At the r2SCAN+D3(BJ) level, LaBiO2Se [P21/m] shows an electron band mass of 0.83 mₑ.
According to DFT-r2SCAN, Ca2SbI [R-3m] has a V/N of 35.1 A^3/atom.
According to DFT-PBEsol, AlSiCN [P3m1] has a V/N of 10.4 A^3/atom.
According to DFT-HSE06, LaYBi2 [R-3m] (-0.5% biaxial strain in the (10-10) plane) has a computed energy gap of 0.00 eV.
According to DFT-r2SCAN, KLiTlTaSe4 [I222] has a hole effective mass mh* harmonically averaged over directions of 1.079 mₑ.
At the DFT-PBEsol level, Zn2Ni3As [R-3m] (remark: without LO-TO splitting) shows a highest Γ-point phonon frequency of 416 cm^-1.
According to vdW-DF2, MnSiO3 [R-3] has a net spin moment of 0.00 μB/atom.
According to DFT (LDA), Pd2B [P63/mmc] has a N(E) within ~0.2 eV of EF of 0.550 states/eV per atom.
Experiment gives MnB2 (P6/mmm) a saturation moment per atom of 0.0833 μB (AlB2 type, bulk magnetic measurements). According to WC, AlB2-type MnB2 [P6/mmm] has a net spin moment of 0.00 μB/atom.
According to DFT-r2SCAN, Sr2AsI [R-3m] (+1.5% uniaxial strain along [1-100]) has a V/N of 36.5 A^3/atom.
At the SOGGA level, TiVNi6 [Cmmm] shows a computed energy gap of 0.00 eV.
At the HSE06+D3 level, Mg4BrClI6 [Cm] shows a max. Γ phonon freq. (computed cell) of 280.2 cm^-1 and a mixing enthalpy with respect to Pm Mg2BrI3 and Pm Mg2ClI3 of 0.009 meV/atom.